First-principles data

We ran HSE06+SOC on holes in the valence band of WMoS4 (No. 35) and found that its Seebeck coefficient (1e+18 cm⁻³ doping, 300 K) is 450 μV K⁻¹, its Seebeck coefficient (1e+19 cm⁻³ doping, 300 K) is 256 μV K⁻¹, its Seebeck coefficient (1e+20 cm⁻³ doping, 300 K) is 94 μV K⁻¹ and its Seebeck coefficient (1e+21 cm⁻³ doping, 300 K) is 34 μV K⁻¹.

We ran HSE06+SOC on mobile electrons in InSiS3 (No. 12) and found that its Seebeck coefficient (1e+18 cm⁻³ doping, 300 K) is -506 μV K⁻¹, its Seebeck coefficient (1e+19 cm⁻³ doping, 300 K) is -310 μV K⁻¹, its Seebeck coefficient (1e+20 cm⁻³ doping, 300 K) is -132 μV K⁻¹ and its Seebeck coefficient (1e+21 cm⁻³ doping, 300 K) is -61 μV K⁻¹.

When mobile electrons in Sr2TaN3 (No. 36) is calculated with HSE06+SOC, the Seebeck coefficient (1e+18 cm⁻³ doping, 300 K) is -408 μV K⁻¹, the Seebeck coefficient (1e+19 cm⁻³ doping, 300 K) is -217 μV K⁻¹, the Seebeck coefficient (1e+20 cm⁻³ doping, 300 K) is -73 μV K⁻¹ and the Seebeck coefficient (1e+21 cm⁻³ doping, 300 K) is -40 μV K⁻¹.

We ran HSE06+SOC on mobile electrons in SrAu2SnS4 (No. 23) and found that its Seebeck coefficient (1e+18 cm⁻³ doping, 300 K) is -378 μV K⁻¹, its Seebeck coefficient (1e+19 cm⁻³ doping, 300 K) is -189 μV K⁻¹ and its Seebeck coefficient (1e+20 cm⁻³ doping, 300 K) is -57 μV K⁻¹.